{"formula": "Ag2SnSTe2", "sg": "P3m1, no. 156", "xc": "GGA-PBEsol", "min. optical phonon freq. at Γ (imag. as negative) [1/cm]": 26.78}
{"formula": "SrPtSi3", "sg": "I4mm", "xc": "PET-OMat-S (machine-learned potential)", "remark": "without LO-TO splitting", "highest optical phonon frequency at Γ [1/cm]": 359}
{"formula": "HgF", "sg": "Fm-3m", "xc": "r²SCAN+D3(BJ)", "enthalpy of formation [eV atom⁻¹]": -0.93, "lab value": "Hg2F2 (I4/mmm): formation enthalpy = -485.34 kJ/mol (298 K)"}
{"formula": "PbCuTiH6", "sg": "F-43m, no. 216", "xc": "PET-OMat-S (machine-learned potential)", "enthalpy of formation [eV atom⁻¹]": 0.23}
{"formula": "NbCo3Ti2", "sg": "P4/mmm, no. 123", "xc": "MS2", "DOS within ~0.2 eV of EF [states/eV per atom]": 0.876}
{"formula": "ZrAu2", "sg": "Cmmm, no. 65", "xc": "r²SCAN", "DOS within ~0.4 eV of EF [states/eV per atom]": 0.573}
{"formula": "MnB4", "sg": "Pnnm, no. 58", "case": "uniaxial [100] strain of +2.25%, laterally clamped", "xc": "AM05", "DOS within ~0.2 eV of EF [states/eV per atom]": 0.220, "spin polarisation of the electronic states near the Fermi level [%]": -6.59, "largest atomic spin magnetic moment [μ_B]": 0.538}
{"formula": "MoAu8", "sg": "I4/mmm, no. 139", "xc": "GGA-PBEsol", "computed band gap [eV]": 0.00}
{"formula": "K2ZnCdAs2", "sg": "P-4m2, no. 115", "xc": "r²SCAN", "electron effective mass m* [mₑ]": 0.15}
{"formula": "Sr4Zr3O10", "sg": "I4/mmm, no. 139", "xc": "r²SCAN", "computed band gap [eV]": 3.79}
{"formula": "Co5Ga6", "sg": "Immm, no. 71", "xc": "r²SCAN", "enthalpy of formation [eV atom⁻¹]": -0.21}
{"formula": "MgLaNi2As2", "sg": "P-3m1, no. 164", "xc": "HSE", "enthalpy of formation [eV atom⁻¹]": -0.94}
{"formula": "Ag2ZnGa2S5", "sg": "Cm", "case": "on the lattice of Ag2ZnIn2S5", "xc": "r²SCAN", "directionally averaged hole effective mass (harmonic mean) [mₑ]": 0.939}
{"formula": "Cd2GeSiN4", "sg": "I-42m, no. 121", "xc": "PET-OMat-S (machine-learned potential)", "min. optical phonon freq. at Γ (imag. as negative) [1/cm]": 124.0}
{"formula": "Sc3Hf3MnTeSe", "sg": "P-6, no. 174", "case": "FM", "xc": "BEEF-vdW", "remark": "doubtful: it includes the strain energy of another functional's geometry", "enthalpy of formation [eV atom⁻¹]": -0.56}
{"formula": "Pb5S2SeTe2", "sg": "I4mm", "xc": "GW (G₀W₀@r²SCAN)", "remark": "doubtful", "strong-absorption onset (α = 10 μm⁻¹) [eV]": 1.522}
{"formula": "CoNiCuAl2", "sg": "P3m1", "case": "at 3 GPa", "xc": "r²SCAN", "unit cell dimension a [angstrom]": 3.899, "c lattice constant [angstrom]": 4.824, "D_calc [g cm⁻³]": 6.148, "mean nearest-neighbour distance [angstrom]": 2.362}
{"formula": "Sc3GaAl3P7", "sg": "R3m, no. 160", "xc": "PET-MAD-S 1.6 (machine-learned potential)", "enthalpy of formation [eV atom⁻¹]": -0.84}
{"formula": "BaZnGeS4", "sg": "P21/m", "xc": "GGA-PBEsol", "strong-absorption onset (α = 10 μm⁻¹) [eV]": 3.006, "optical reflectivity at a wavelength of 589 nm [%]": 22.16, "refractive index at 589 nm": 2.779, "k (589 nm)": 0.019, "refractive index at 193 nm": 2.243, "k (193 nm)": 2.050}
{"formula": "bcc Sb", "case": "external pressure of 2 GPa", "xc": "r²SCAN+SOC", "DOS within ~0.2 eV of EF [states/eV per atom]": 0.576, "average electron speed at the Fermi level [10⁵ m/s]": 14.88}
{"formula": "Al4BNP4", "sg": "R3m", "xc": "r²SCAN", "D_calc [g cm⁻³]": 2.580, "mean nearest-neighbour distance [angstrom]": 2.111, "unit cell dimension a [angstrom]": 3.579, "c lattice constant [angstrom]": 44.67, "avg. 1NN shell distance (Al site) [angstrom]": 2.227}
{"formula": "SrScPt2Ga2", "sg": "P-3m1, no. 164", "xc": "r²SCAN", "mean atomic volume [Å³ per atom]": 20.7}
{"formula": "epsilon-Ni3N", "case": "uniaxial strain ∥ [11-20]: -2%", "xc": "r²SCAN", "c lattice constant [angstrom]": 4.279, "D_calc [g cm⁻³]": 8.231, "mean nearest-neighbour distance [angstrom]": 1.860, "shortest Ni–neighbor distance in the first coordination shell [angstrom]": 1.857, "first-shell Ni bond distance (max.) [angstrom]": 1.871, "average transverse strain [%]": 0.744, "lab value": "unstrained Ni3N (hexagonal, P6322): a = 4.616, c = 4.298 Å, density = 7.66 g/cm³"}
{"formula": "HfNi4S4", "sg": "I-42m", "case": "+1% biaxial strain in the (110) plane", "xc": "MS0", "DOS within ~0.2 eV of EF [states/eV per atom]": 0.864}
{"formula": "BaRuO3", "sg": "P6_3mc, no. 186", "case": "(10-10) biaxial strain, ε = -3%", "xc": "GGA-PBEsol", "DOS within ~0.2 eV of EF [states/eV per atom]": 0.735, "energy difference ΔE with respect to the unstrained lattice [meV/atom]": 17.03, "mean biaxial stress (tension positive) [GPa]": -5.919}
{"formula": "ScCo2NbO6", "sg": "R3, no. 146", "xc": "r²SCAN", "magnetic moment per atom [μB/atom]": 0.00}
{"formula": "CuCAsS", "sg": "R3m, no. 160", "xc": "PET-OMat-S (machine-learned potential)", "enthalpy of formation [eV atom⁻¹]": 0.66}
{"formula": "KVN2", "sg": "Fd-3m, no. 227", "xc": "GGA-PBEsol", "D_calc [g cm⁻³]": 2.840, "mean nearest-neighbour distance [angstrom]": 2.182, "unit cell dimension a [angstrom]": 8.204, "avg. NN distance at the K site (20 neighbors) [angstrom]": 3.462}
{"formula": "Cd4HgSe2Te3", "sg": "R3m, no. 160", "xc": "HSE", "enthalpy of formation [eV atom⁻¹]": -0.57}
{"formula": "LaYAg3Zn", "sg": "Cm, no. 8", "case": "(100) biaxial strain, ε = +2%", "xc": "MGGAC", "computed band gap [eV]": 0.00}
{"formula": "K3WO4F", "sg": "P-43m", "xc": "PET-OMat-S (machine-learned potential)", "remark": "without LO-TO splitting", "highest optical phonon frequency at Γ [1/cm]": 879}
{"formula": "Na2InGaTe4", "sg": "Amm2, no. 38", "xc": "PBE0", "remark": "doubtful: it includes the strain energy of another functional's geometry", "ΔE relative to the I-42m configuration [meV/atom]": 6.382}